First-principles data

Within transition-state theory on r2SCAN+rVV10, the reaction Si-H* + HfCl4 → Si-Cl* + HfHCl3 (ligand's swap with surface hydrogen) on Si(100)-(2×1), with one H on each dimer atom (1.18 nm² cell) (remark: not checked against measurements; the products lie above the transition state) is found to have a log10(k/s⁻¹) from the adsorbed state at 300 °C of 2.1 and a log10(k/s⁻¹) from the adsorbed state at 400 °C of 3.6.